Relaxed structures from a DFT study of Sn substituting for Si at the (113) twin boundary in C54 TiSi2

They can include metastable forms and reference structures, such as a clean host or a free molecule. Learned potentials proposed many of the starting structures, and made any amorphous part.

A periodic cell (Si95SnTi48), relaxed in r2SCAN with the first 20 atoms held:
144
Lattice="9.5151 0 0 3.6002 7.5218 0 0 0 28.5201" pbc="T T T"
Si 4.846 6.03 0.62
Si 9.604 6.03 0.62
Si 2.332 2.714 0.798
Si 7.089 2.714 0.798
Si 7.17 7.119 0.988
Si 11.927 7.119 0.988
Ti 4.736 3.611 1.325
Ti 9.494 3.611 1.325
Ti 1.089 0.76 1.959
Ti 5.847 0.76 1.959
Si 5.851 3.106 26.731
Si 10.609 3.106 26.731
Si 4.641 5.986 26.879
Si 9.398 5.986 26.879
Ti 3.598 1.864 27.319
Ti 8.355 1.864 27.319
Si 1.187 0.91 28.019
Si 5.945 0.91 28.019
Ti 2.397 4.916 28.019
Ti 7.155 4.916 28.019
Si 2.349 4.867 2.131
Si 7.107 4.867 2.131
Si 3.525 1.892 2.76
Si 8.282 1.892 2.76
Si 4.794 5.923 3.013
Si 9.552 5.923 3.013
Si 5.93 3.071 3.505
Si 10.688 3.071 3.505
Ti 7.142 7.051 3.666
Ti 11.9 7.051 3.666
Ti 3.535 4.158 4.299
Ti 8.292 4.158 4.3
Si 1.13 0.716 4.492
Si 5.887 0.716 4.492
Si 5.934 5.315 5.12
Si 10.691 5.315 5.12
Si 3.579 1.809 5.263
Si 8.336 1.81 5.263
Si 3.603 6.424 5.833
Si 8.36 6.424 5.835
Ti 5.94 2.95 6.043
Ti 10.698 2.95 6.044
Ti 2.357 0.049 6.624
Ti 7.114 0.049 6.623
Si 3.541 4.111 6.84
Si 8.301 4.109 6.84
Si 4.711 1.195 7.416
Si 9.471 1.196 7.414
Si 5.987 5.212 7.612
Si 10.745 5.213 7.612
Si 2.412 2.31 8.166
Si 7.168 2.308 8.165
Ti 3.581 6.366 8.373
Ti 8.341 6.364 8.378
Ti 4.769 3.443 8.976
Ti 9.525 3.45 8.979
Si 2.335 0.002 9.169
Si 7.094 -0.001 9.167
Si 2.368 4.616 9.79
Si 7.128 4.608 9.789
Si 4.795 1.075 9.933
Si 9.547 1.082 9.921
Si 4.814 5.713 10.481
Si 9.572 5.722 10.503
Ti 2.364 2.265 10.701
Ti 7.131 2.259 10.698
Ti 7.159 6.815 11.319
Ti 11.923 6.83 11.316
Si 4.752 3.434 11.538
Si 9.506 3.453 11.542
Si 1.201 0.462 12.094
Si 5.967 0.459 12.101
Si 2.537 4.423 12.415
Si 7.289 4.392 12.443
Si 3.715 1.518 12.604
Si 8.489 1.535 12.629
Ti 4.807 5.616 12.985
Ti 9.558 5.647 13.033
Ti 5.954 2.608 13.749
Ti 10.72 2.693 13.712
Si 7.228 6.536 13.756
Si 11.975 6.554 13.76
Si 3.702 1.532 14.877
Si 8.132 1.509 14.889
Sn 1.216 0.245 15.081
Si 5.994 4.821 15.068
Si 10.762 4.83 15.076
Si 5.945 0.376 15.236
Ti 3.611 3.937 15.588
Ti 8.357 3.93 15.582
Ti 7.323 6.75 16.241
Ti 11.94 6.765 16.26
Si 6.001 2.666 16.403
Si 10.763 2.713 16.399
Si 4.821 5.612 17.069
Si 9.591 5.612 17.056
Si 3.525 1.599 17.274
Si 8.333 1.601 17.279
Si 7.181 4.448 17.785
Si 2.42 4.454 17.79
Ti 5.964 0.472 17.939
Ti 1.207 0.471 17.965
Ti 4.815 3.357 18.579
Ti 9.577 3.359 18.585
Si 7.228 6.803 18.77
Si 11.975 6.806 18.781
Si 2.422 2.205 19.405
Si 7.18 2.2 19.394
Si 4.774 5.705 19.558
Si 9.533 5.706 19.553
Si 4.753 1.093 20.115
Si 9.511 1.094 20.123
Ti 2.416 4.568 20.33
Ti 7.174 4.566 20.325
Ti 6 7.469 20.904
Ti 10.757 7.468 20.911
Si 4.816 3.403 21.124
Si 9.574 3.407 21.127
Si 3.643 6.322 21.702
Si 8.401 6.32 21.698
Si 2.371 2.305 21.897
Si 7.13 2.306 21.893
Si 5.949 5.206 22.448
Si 10.707 5.209 22.452
Ti 4.779 1.151 22.66
Ti 9.536 1.151 22.663
Ti 3.594 4.068 23.265
Ti 8.35 4.068 23.266
Si 6.029 7.514 23.448
Si 10.786 7.516 23.45
Si 5.996 2.902 24.073
Si 10.753 2.903 24.075
Si 3.571 6.434 24.214
Si 8.328 6.434 24.212
Si 3.548 1.798 24.785
Si 8.305 1.799 24.786
Ti 6 5.25 24.981
Ti 10.758 5.25 24.982
Ti 1.198 0.698 25.588
Ti 5.955 0.698 25.589
Si 3.615 4.059 25.833
Si 8.372 4.059 25.833
Si 7.153 7.057 26.377
Si 11.911 7.057 26.377

A periodic cell (Si95SnTi48), relaxed in r2SCAN with the first 20 atoms held:
144
Lattice="9.5151 0 0 3.6002 7.5218 0 0 0 28.5201" pbc="T T T"
Si 4.846 6.03 0.62
Si 9.604 6.03 0.62
Si 2.332 2.714 0.798
Si 7.089 2.714 0.798
Si 7.17 7.119 0.988
Si 11.927 7.119 0.988
Ti 4.736 3.611 1.325
Ti 9.494 3.611 1.325
Ti 1.089 0.76 1.959
Ti 5.847 0.76 1.959
Si 5.851 3.106 26.731
Si 10.609 3.106 26.731
Si 4.641 5.986 26.879
Si 9.398 5.986 26.879
Ti 3.598 1.864 27.319
Ti 8.355 1.864 27.319
Si 1.187 0.91 28.019
Si 5.945 0.91 28.019
Ti 2.397 4.916 28.019
Ti 7.155 4.916 28.019
Si 2.351 4.867 2.129
Si 7.107 4.867 2.13
Si 3.526 1.889 2.757
Si 8.283 1.89 2.757
Si 4.798 5.921 3.012
Si 9.552 5.922 3.01
Si 5.933 3.068 3.503
Si 10.69 3.068 3.5
Ti 7.145 7.048 3.666
Ti 11.903 7.049 3.664
Ti 3.538 4.155 4.295
Ti 8.296 4.157 4.298
Si 1.134 0.714 4.489
Si 5.891 0.713 4.49
Si 5.937 5.311 5.12
Si 10.696 5.312 5.111
Si 3.583 1.806 5.26
Si 8.34 1.808 5.259
Si 3.607 6.42 5.83
Si 8.366 6.42 5.835
Ti 5.946 2.945 6.041
Ti 10.704 2.947 6.033
Ti 2.361 0.041 6.619
Ti 7.12 0.047 6.618
Si 3.551 4.106 6.833
Si 8.306 4.105 6.839
Si 4.721 1.185 7.409
Si 9.476 1.192 7.405
Si 6.003 5.204 7.614
Si 10.742 5.21 7.595
Si 2.414 2.297 8.141
Si 7.174 2.303 8.16
Ti 3.599 6.364 8.369
Ti 8.356 6.356 8.383
Ti 4.775 3.443 8.977
Ti 9.526 3.448 8.984
Si 5.95 7.51 9.164
Si 10.703 7.513 9.162
Si 2.367 4.601 9.711
Si 7.136 4.611 9.798
Si 4.81 1.071 9.925
Si 9.56 1.08 9.916
Si 4.81 5.716 10.516
Si 9.6 5.705 10.524
Ti 2.388 2.241 10.652
Ti 7.154 2.25 10.692
Ti 7.173 6.816 11.323
Ti 11.929 6.848 11.309
Si 4.902 3.428 11.515
Si 9.463 3.44 11.565
Si 1.206 0.49 12.052
Si 5.976 0.469 12.091
Si 7.271 4.42 12.489
Si 3.728 1.522 12.602
Si 8.45 1.523 12.636
Sn 2.555 4.337 12.559
Ti 4.827 5.732 13.068
Ti 9.492 5.677 13.078
Ti 10.629 2.518 13.842
Ti 5.95 2.611 13.772
Si 7.195 6.633 13.771
Si 11.898 6.73 13.788
Si 3.489 1.495 14.875
Si 8.268 1.511 14.906
Si 6.016 4.817 15.076
Si 10.759 4.806 15.099
Si 1.175 0.394 15.339
Si 5.927 0.409 15.276
Ti 3.608 3.903 15.627
Ti 8.365 3.91 15.622
Ti 7.251 6.767 16.236
Ti 11.994 6.766 16.249
Si 6 2.662 16.412
Si 10.754 2.658 16.447
Si 4.816 5.633 17.043
Si 9.567 5.629 17.059
Si 3.548 1.604 17.284
Si 8.306 1.601 17.305
Si 2.411 4.457 17.799
Si 7.169 4.454 17.794
Ti 5.958 0.473 17.95
Ti 1.204 0.469 17.97
Ti 4.808 3.362 18.585
Ti 9.564 3.365 18.599
Si 7.216 6.807 18.775
Si 11.974 6.809 18.784
Si 2.42 2.206 19.409
Si 7.169 2.205 19.409
Si 4.769 5.71 19.549
Si 9.527 5.713 19.557
Si 4.746 1.096 20.122
Si 9.501 1.099 20.13
Ti 2.41 4.57 20.333
Ti 7.167 4.571 20.329
Ti 5.992 7.471 20.91
Ti 10.75 7.472 20.914
Si 4.809 3.409 21.127
Si 9.567 3.41 21.134
Si 3.64 6.323 21.702
Si 8.395 6.324 21.703
Si 2.368 2.306 21.899
Si 7.125 2.308 21.901
Si 5.944 5.21 22.452
Si 10.702 5.211 22.454
Ti 4.776 1.153 22.664
Ti 9.533 1.152 22.667
Ti 3.589 4.07 23.268
Ti 8.346 4.071 23.27
Si 6.026 7.516 23.452
Si 10.783 7.517 23.453
Si 5.992 2.904 24.076
Si 10.75 2.905 24.077
Si 3.568 6.435 24.215
Si 8.326 6.436 24.215
Si 3.545 1.8 24.787
Si 8.302 1.801 24.788
Ti 6 5.251 24.983
Ti 10.757 5.251 24.984
Ti 1.195 0.699 25.59
Ti 5.952 0.699 25.59
Si 3.614 4.06 25.834
Si 8.371 4.06 25.835
Si 7.151 7.057 26.379
Si 11.909 7.057 26.379

A periodic cell (Si95SnTi48), relaxed in r2SCAN with the first 20 atoms held:
144
Lattice="9.5151 0 0 3.6002 7.5218 0 0 0 28.5201" pbc="T T T"
Si 4.846 6.03 0.62
Si 9.604 6.03 0.62
Si 2.332 2.714 0.798
Si 7.089 2.714 0.798
Si 7.17 7.119 0.988
Si 11.927 7.119 0.988
Ti 4.736 3.611 1.325
Ti 9.494 3.611 1.325
Ti 1.089 0.76 1.959
Ti 5.847 0.76 1.959
Si 5.851 3.106 26.731
Si 10.609 3.106 26.731
Si 4.641 5.986 26.879
Si 9.398 5.986 26.879
Ti 3.598 1.864 27.319
Ti 8.355 1.864 27.319
Si 1.187 0.91 28.019
Si 5.945 0.91 28.019
Ti 2.397 4.916 28.019
Ti 7.155 4.916 28.019
Si 2.348 4.866 2.13
Si 7.107 4.866 2.13
Si 3.525 1.888 2.757
Si 8.283 1.888 2.755
Si 4.794 5.92 3.011
Si 9.552 5.92 3.011
Si 5.931 3.067 3.501
Si 10.689 3.066 3.502
Ti 7.142 7.047 3.665
Ti 11.9 7.047 3.666
Ti 3.537 4.152 4.296
Ti 8.294 4.152 4.296
Si 1.131 0.709 4.491
Si 5.884 0.71 4.488
Si 5.935 5.31 5.117
Si 10.692 5.309 5.116
Si 3.575 1.802 5.26
Si 8.333 1.805 5.256
Si 3.604 6.414 5.832
Si 8.361 6.415 5.832
Ti 5.939 2.942 6.035
Ti 10.699 2.943 6.037
Ti 2.356 0.038 6.627
Ti 7.115 0.038 6.613
Si 3.543 4.101 6.836
Si 8.301 4.1 6.837
Si 4.712 1.18 7.401
Si 9.475 1.18 7.396
Si 5.99 5.199 7.607
Si 10.75 5.2 7.606
Si 7.167 2.292 8.145
Si 2.409 2.298 8.155
Ti 3.59 6.351 8.375
Ti 8.341 6.35 8.376
Ti 4.767 3.431 8.974
Ti 9.526 3.44 8.979
Si 5.927 7.511 9.189
Si 10.691 7.501 9.151
Si 2.373 4.61 9.787
Si 7.124 4.597 9.783
Si 4.798 1.058 9.91
Si 9.51 1.071 9.871
Si 4.827 5.669 10.505
Si 9.581 5.69 10.498
Ti 7.121 2.249 10.667
Ti 2.408 2.275 10.673
Ti 7.216 6.773 11.307
Ti 11.883 6.813 11.314
Si 4.757 3.418 11.536
Si 9.523 3.421 11.557
Si 5.978 0.44 12.067
Sn 1.221 0.446 12.284
Si 2.509 4.393 12.417
Si 7.285 4.367 12.446
Si 3.815 1.502 12.592
Si 8.316 1.597 12.658
Ti 9.543 5.643 13.03
Ti 4.783 5.475 13.084
Ti 5.964 2.577 13.769
Ti 10.676 2.719 13.847
Si 7.17 6.52 13.767
Si 11.992 6.549 13.773
Si 3.536 1.498 14.866
Si 8.277 1.48 14.913
Si 6.031 4.774 15.114
Si 10.754 4.872 15.115
Si 5.949 0.396 15.316
Si 1.2 0.47 15.305
Ti 3.605 3.924 15.587
Ti 8.382 3.905 15.632
Ti 7.247 6.774 16.232
Ti 12.026 6.785 16.251
Si 6.013 2.64 16.42
Si 10.759 2.694 16.444
Si 4.823 5.631 17.05
Si 9.566 5.65 17.058
Si 3.561 1.611 17.28
Si 8.315 1.615 17.31
Si 2.431 4.467 17.794
Si 7.175 4.463 17.794
Ti 1.212 0.479 17.954
Ti 5.969 0.481 17.97
Ti 4.821 3.369 18.587
Ti 9.576 3.377 18.599
Si 7.225 6.816 18.772
Si 11.978 6.817 18.783
Si 2.428 2.212 19.403
Si 7.18 2.214 19.416
Si 4.778 5.715 19.552
Si 9.537 5.721 19.558
Si 4.752 1.104 20.128
Si 9.513 1.103 20.125
Ti 2.417 4.576 20.33
Ti 7.175 4.578 20.331
Ti 6.001 7.476 20.909
Ti 10.758 7.478 20.914
Si 4.815 3.415 21.129
Si 9.573 3.414 21.134
Si 3.646 6.328 21.702
Si 8.402 6.33 21.704
Si 2.372 2.312 21.898
Si 7.131 2.312 21.904
Si 5.951 5.214 22.453
Si 10.708 5.215 22.453
Ti 4.78 1.158 22.666
Ti 9.538 1.156 22.666
Ti 3.595 4.073 23.269
Ti 8.352 4.074 23.27
Si 6.029 7.521 23.451
Si 10.787 7.52 23.453
Si 5.995 2.908 24.078
Si 10.754 2.907 24.076
Si 3.571 6.439 24.214
Si 8.329 6.439 24.215
Si 3.549 1.802 24.788
Si 8.307 1.802 24.788
Ti 6.001 5.254 24.983
Ti 10.759 5.254 24.983
Ti 1.198 0.701 25.59
Ti 5.955 0.701 25.59
Si 3.614 4.061 25.834
Si 8.371 4.061 25.835
Si 7.153 7.059 26.38
Si 11.91 7.058 26.38

A periodic cell (Si95SnTi48), relaxed in r2SCAN with the first 20 atoms held:
144
Lattice="9.5151 0 0 3.6002 7.5218 0 0 0 28.5201" pbc="T T T"
Si 4.846 6.03 0.62
Si 9.604 6.03 0.62
Si 2.332 2.714 0.798
Si 7.089 2.714 0.798
Si 7.17 7.119 0.988
Si 11.927 7.119 0.988
Ti 4.736 3.611 1.325
Ti 9.494 3.611 1.325
Ti 1.089 0.76 1.959
Ti 5.847 0.76 1.959
Si 5.851 3.106 26.731
Si 10.609 3.106 26.731
Si 4.641 5.986 26.879
Si 9.398 5.986 26.879
Ti 3.598 1.864 27.319
Ti 8.355 1.864 27.319
Si 1.187 0.91 28.019
Si 5.945 0.91 28.019
Ti 2.397 4.916 28.019
Ti 7.155 4.916 28.019
Si 2.339 4.87 2.13
Si 7.097 4.87 2.129
Si 3.519 1.9 2.762
Si 8.277 1.9 2.761
Si 4.778 5.928 3.012
Si 9.537 5.928 3.013
Si 5.918 3.079 3.507
Si 10.674 3.078 3.509
Ti 7.124 7.06 3.663
Ti 11.881 7.06 3.664
Ti 3.516 4.169 4.302
Ti 8.274 4.171 4.303
Si 1.108 0.727 4.492
Si 5.863 0.727 4.492
Si 5.911 5.333 5.118
Si 10.667 5.33 5.122
Si 3.55 1.821 5.267
Si 8.304 1.825 5.266
Si 3.572 6.442 5.836
Si 8.328 6.444 5.838
Ti 5.903 2.971 6.044
Ti 10.664 2.966 6.046
Ti 2.321 0.071 6.634
Ti 7.078 0.066 6.628
Si 3.493 4.132 6.839
Si 8.264 4.133 6.841
Si 4.675 1.222 7.426
Si 9.432 1.217 7.415
Si 5.939 5.241 7.604
Si 10.696 5.229 7.614
Si 2.36 2.335 8.185
Si 7.125 2.333 8.159
Ti 3.526 6.391 8.376
Ti 8.292 6.396 8.381
Ti 4.722 3.482 8.962
Ti 9.468 3.478 8.995
Si 2.3 0.029 9.18
Si 7.023 0.031 9.171
Si 2.305 4.621 9.794
Si 7.072 4.657 9.775
Si 9.478 1.115 9.92
Si 4.726 1.13 9.955
Si 9.513 5.746 10.518
Si 4.746 5.766 10.494
Ti 2.321 2.271 10.727
Ti 7.072 2.301 10.679
Ti 11.869 6.84 11.288
Ti 7.1 6.904 11.361
Si 4.794 3.538 11.48
Si 9.43 3.472 11.566
Si 1.103 0.466 12.09
Si 5.939 0.503 12.057
Si 7.143 4.522 12.309
Si 2.396 4.419 12.423
Si 8.374 1.538 12.598
Ti 4.655 5.632 13.028
Sn 3.662 1.83 13.121
Ti 9.375 5.713 13.07
Si 11.698 6.659 13.711
Ti 6.169 2.689 13.758
Ti 10.521 2.661 13.784
Si 6.952 6.634 13.844
Si 0.785 0.104 14.65
Si 8.28 1.51 14.919
Si 10.796 4.847 15.01
Si 5.994 4.823 15.06
Si 5.981 0.389 15.289
Si 2.6 1.256 15.462
Ti 3.627 3.717 15.565
Ti 8.396 3.905 15.659
Ti 12.052 6.727 16.215
Ti 7.402 6.651 16.298
Si 6.048 2.612 16.396
Si 10.677 2.814 16.472
Si 4.845 5.561 17.011
Si 9.693 5.589 17.056
Si 8.368 1.562 17.315
Si 3.78 1.488 17.401
Si 2.504 4.419 17.778
Si 7.214 4.417 17.819
Ti 1.28 0.428 17.884
Ti 6.055 0.419 17.974
Ti 4.874 3.346 18.594
Ti 9.612 3.342 18.624
Si 7.275 6.747 18.812
Si 12.041 6.771 18.768
Si 2.468 2.172 19.378
Si 7.232 2.172 19.42
Si 4.832 5.691 19.546
Si 9.589 5.685 19.565
Si 4.805 1.064 20.132
Si 9.58 1.059 20.102
Ti 2.472 4.537 20.324
Ti 7.225 4.538 20.35
Ti 6.051 7.448 20.918
Ti 10.814 7.445 20.914
Si 4.863 3.381 21.135
Si 9.625 3.381 21.146
Si 3.696 6.297 21.7
Si 8.45 6.303 21.712
Si 2.413 2.284 21.894
Si 7.168 2.28 21.91
Si 5.987 5.194 22.458
Si 10.75 5.192 22.451
Ti 4.81 1.135 22.67
Ti 9.572 1.131 22.661
Ti 3.628 4.053 23.269
Ti 8.385 4.053 23.27
Si 6.056 7.503 23.458
Si 10.815 7.498 23.455
Si 6.025 2.893 24.08
Si 10.784 2.892 24.073
Si 3.593 6.42 24.216
Si 8.352 6.42 24.219
Si 3.57 1.792 24.787
Si 8.331 1.789 24.784
Ti 6.016 5.242 24.989
Ti 10.774 5.241 24.987
Ti 1.215 0.692 25.59
Ti 5.974 0.692 25.59
Si 3.625 4.054 25.835
Si 8.383 4.053 25.835
Si 7.161 7.056 26.379
Si 11.92 7.055 26.379

A periodic cell (Si95SnTi48), relaxed in r2SCAN with the first 20 atoms held:
144
Lattice="9.5151 0 0 3.6002 7.5218 0 0 0 28.5201" pbc="T T T"
Si 4.846 6.03 0.62
Si 9.604 6.03 0.62
Si 2.332 2.714 0.798
Si 7.089 2.714 0.798
Si 7.17 7.119 0.988
Si 11.927 7.119 0.988
Ti 4.736 3.611 1.325
Ti 9.494 3.611 1.325
Ti 1.089 0.76 1.959
Ti 5.847 0.76 1.959
Si 5.851 3.106 26.731
Si 10.609 3.106 26.731
Si 4.641 5.986 26.879
Si 9.398 5.986 26.879
Ti 3.598 1.864 27.319
Ti 8.355 1.864 27.319
Si 1.187 0.91 28.019
Si 5.945 0.91 28.019
Ti 2.397 4.916 28.019
Ti 7.155 4.916 28.019
Si 2.349 4.867 2.13
Si 7.107 4.867 2.131
Si 3.525 1.892 2.759
Si 8.283 1.892 2.759
Si 4.795 5.924 3.013
Si 9.553 5.923 3.013
Si 5.931 3.072 3.504
Si 10.688 3.072 3.505
Ti 7.143 7.052 3.666
Ti 11.9 7.051 3.666
Ti 3.536 4.16 4.299
Ti 8.294 4.16 4.299
Si 1.131 0.718 4.491
Si 5.889 0.718 4.491
Si 5.935 5.317 5.12
Si 10.692 5.317 5.12
Si 3.579 1.812 5.262
Si 8.337 1.812 5.263
Si 3.604 6.426 5.835
Si 8.361 6.426 5.834
Ti 5.942 2.952 6.042
Ti 10.699 2.951 6.042
Ti 2.357 0.052 6.622
Ti 7.116 0.051 6.622
Si 3.544 4.112 6.84
Si 8.303 4.113 6.84
Si 4.714 1.198 7.411
Si 9.471 1.198 7.414
Si 5.99 5.216 7.611
Si 10.747 5.215 7.613
Si 2.412 2.312 8.164
Si 7.17 2.312 8.162
Ti 3.584 6.368 8.377
Ti 8.344 6.369 8.376
Ti 4.77 3.451 8.976
Ti 9.527 3.452 8.981
Si 2.334 0.006 9.165
Si 7.096 0.004 9.167
Si 2.371 4.614 9.788
Si 7.129 4.618 9.786
Si 4.795 1.084 9.923
Si 9.553 1.083 9.928
Si 4.819 5.718 10.494
Si 9.577 5.72 10.498
Ti 2.369 2.267 10.698
Ti 7.127 2.273 10.692
Ti 7.169 6.824 11.304
Ti 11.928 6.816 11.313
Si 4.76 3.453 11.539
Si 9.51 3.458 11.546
Si 1.21 0.463 12.099
Si 5.973 0.463 12.076
Si 2.541 4.405 12.474
Si 7.284 4.419 12.456
Si 3.729 1.532 12.604
Si 8.481 1.528 12.594
Ti 4.797 5.647 13.018
Ti 9.542 5.664 13.026
Ti 5.981 2.591 13.725
Ti 10.716 2.614 13.725
Si 7.199 6.621 13.737
Si 11.99 6.565 13.749
Si 3.489 1.499 14.867
Si 8.251 1.485 14.853
Si 6.061 4.814 15.007
Si 10.75 4.815 15.05
Si 1.192 0.347 15.176
Si 5.936 0.399 15.238
Ti 3.643 3.968 15.35
Ti 8.362 3.909 15.56
Ti 7.236 6.782 16.204
Ti 11.994 6.811 16.2
Si 10.598 2.559 16.304
Si 5.985 2.666 16.357
Si 4.871 5.644 16.959
Si 9.504 5.67 16.987
Si 3.559 1.597 17.279
Si 8.275 1.62 17.251
Sn 2.442 4.423 17.732
Si 7.168 4.457 17.755
Ti 1.206 0.476 17.916
Ti 5.952 0.486 17.927
Ti 4.887 3.328 18.584
Ti 9.527 3.341 18.571
Si 7.225 6.804 18.748
Si 11.982 6.923 18.772
Si 2.425 2.165 19.438
Si 7.196 2.192 19.4
Si 4.766 5.705 19.511
Si 9.538 5.708 19.526
Si 4.757 1.083 20.116
Si 9.529 1.105 20.128
Ti 7.168 4.566 20.305
Ti 2.416 4.569 20.39
Ti 6.004 7.457 20.9
Ti 10.756 7.465 20.911
Si 4.819 3.401 21.125
Si 9.572 3.414 21.123
Si 3.655 6.328 21.697
Si 8.403 6.311 21.689
Si 2.369 2.292 21.914
Si 7.131 2.299 21.895
Si 5.953 5.203 22.443
Si 10.699 5.212 22.466
Ti 4.781 1.144 22.659
Ti 9.536 1.151 22.668
Ti 3.591 4.067 23.263
Ti 8.348 4.063 23.266
Si 6.029 7.51 23.449
Si 10.789 7.516 23.454
Si 5.994 2.9 24.072
Si 10.748 2.902 24.081
Si 3.571 6.433 24.212
Si 8.329 6.431 24.21
Si 3.548 1.795 24.784
Si 8.305 1.798 24.789
Ti 6.001 5.248 24.979
Ti 10.758 5.249 24.988
Ti 1.197 0.697 25.588
Ti 5.953 0.697 25.589
Si 3.616 4.058 25.832
Si 8.372 4.059 25.834
Si 7.153 7.056 26.375
Si 11.911 7.058 26.378

A periodic cell (Si95SnTi48), relaxed in r2SCAN with the first 20 atoms held:
144
Lattice="9.5151 0 0 3.6002 7.5218 0 0 0 28.5201" pbc="T T T"
Si 4.846 6.03 0.62
Si 9.604 6.03 0.62
Si 2.332 2.714 0.798
Si 7.089 2.714 0.798
Si 7.17 7.119 0.988
Si 11.927 7.119 0.988
Ti 4.736 3.611 1.325
Ti 9.494 3.611 1.325
Ti 1.089 0.76 1.959
Ti 5.847 0.76 1.959
Si 5.851 3.106 26.731
Si 10.609 3.106 26.731
Si 4.641 5.986 26.879
Si 9.398 5.986 26.879
Ti 3.598 1.864 27.319
Ti 8.355 1.864 27.319
Si 1.187 0.91 28.019
Si 5.945 0.91 28.019
Ti 2.397 4.916 28.019
Ti 7.155 4.916 28.019
Si 2.346 4.867 2.131
Si 7.103 4.868 2.128
Si 3.523 1.894 2.759
Si 8.281 1.891 2.756
Si 4.789 5.923 3.012
Si 9.549 5.924 3.011
Si 5.926 3.073 3.502
Si 10.685 3.071 3.505
Ti 7.136 7.053 3.664
Ti 11.894 7.052 3.665
Ti 3.531 4.159 4.3
Ti 8.287 4.161 4.293
Si 1.122 0.716 4.491
Si 5.881 0.719 4.487
Si 5.928 5.318 5.119
Si 10.685 5.317 5.117
Si 3.568 1.812 5.263
Si 8.325 1.812 5.256
Si 3.595 6.424 5.833
Si 8.355 6.43 5.829
Ti 5.929 2.952 6.038
Ti 10.686 2.953 6.043
Ti 2.348 0.049 6.623
Ti 7.104 0.054 6.618
Si 3.534 4.113 6.844
Si 8.286 4.12 6.823
Si 4.705 1.197 7.409
Si 9.457 1.193 7.4
Si 5.976 5.21 7.614
Si 10.738 5.223 7.611
Si 2.399 2.309 8.161
Si 7.153 2.324 8.161
Ti 3.573 6.366 8.378
Ti 8.33 6.371 8.373
Ti 9.505 3.459 8.926
Ti 4.749 3.458 8.996
Si 7.108 0.022 9.157
Si 5.923 7.517 9.167
Si 2.334 4.615 9.797
Si 7.113 4.628 9.797
Si 4.779 1.086 9.921
Si 9.542 1.067 9.905
Si 4.794 5.724 10.517
Si 9.552 5.85 10.52
Ti 2.412 2.247 10.689
Ti 7.08 2.263 10.7
Ti 7.131 6.846 11.329
Ti 11.915 6.798 11.323
Si 4.749 3.468 11.566
Sn 9.514 3.461 11.626
Si 1.172 0.491 12.083
Si 5.93 0.49 12.063
Si 7.103 4.499 12.494
Si 2.574 4.368 12.589
Si 8.325 1.403 12.671
Si 3.691 1.555 12.654
Ti 4.725 5.682 13.07
Ti 9.433 5.781 13.163
Ti 5.965 2.576 13.776
Si 11.9 6.598 13.78
Si 7.042 6.703 13.782
Ti 1.24 2.55 13.876
Si 3.547 1.49 14.92
Si 8.309 1.482 14.923
Si 6.042 4.807 15.051
Si 10.773 4.801 15.081
Si 1.197 0.377 15.315
Si 5.967 0.375 15.316
Ti 3.624 3.911 15.587
Ti 8.394 3.886 15.645
Ti 7.305 6.744 16.238
Ti 12.041 6.746 16.247
Si 6.03 2.644 16.412
Si 1.274 2.644 16.457
Si 4.854 5.608 17.042
Si 9.608 5.621 17.058
Si 3.586 1.575 17.315
Si 8.335 1.584 17.317
Si 2.449 4.442 17.795
Si 7.198 4.446 17.803
Ti 1.238 0.451 17.966
Ti 5.992 0.461 17.971
Ti 4.842 3.349 18.59
Ti 9.594 3.354 18.6
Si 7.249 6.793 18.783
Si 12.002 6.793 18.785
Si 2.44 2.196 19.414
Si 7.199 2.196 19.418
Si 4.796 5.699 19.55
Si 9.556 5.702 19.559
Si 4.772 1.087 20.131
Si 9.529 1.085 20.128
Ti 2.435 4.56 20.334
Ti 7.191 4.561 20.337
Ti 6.017 7.461 20.914
Ti 10.775 7.463 20.917
Si 4.831 3.401 21.132
Si 9.589 3.401 21.137
Si 3.663 6.315 21.704
Si 8.419 6.317 21.706
Si 2.387 2.297 21.904
Si 7.146 2.297 21.906
Si 5.963 5.203 22.456
Si 10.722 5.204 22.455
Ti 4.792 1.146 22.67
Ti 9.55 1.144 22.669
Ti 3.606 4.064 23.27
Ti 8.363 4.065 23.271
Si 6.04 7.51 23.455
Si 10.797 7.51 23.456
Si 6.005 2.901 24.079
Si 10.763 2.901 24.078
Si 3.579 6.43 24.216
Si 8.337 6.43 24.218
Si 3.556 1.797 24.788
Si 8.314 1.797 24.788
Ti 6.007 5.248 24.986
Ti 10.765 5.247 24.987
Ti 1.204 0.697 25.59
Ti 5.961 0.697 25.59
Si 3.618 4.058 25.835
Si 8.376 4.057 25.836
Si 7.156 7.057 26.38
Si 11.914 7.057 26.38
